Computed values

We ran r2SCAN on a (101̄3)-oriented surface of Ru₃VGe₂ (space group #164) and found that its surface formation energy is 1.5 J/m^2.

When a (010)-oriented surface of Al₂Cu₇MnSi₂ (space group #13) is calculated with r2SCAN, the surface formation energy is 1.2 J/m^2.

When a (112)-oriented surface of AlYB₄ (space group #123) is calculated with r2SCAN, the surface formation energy is 1.5 J/m^2.

When the (20-21) surface of TaNiB (space group P-62m) (no spin) is calculated with r2SCAN, the surface formation energy is 3.1 J/m^2.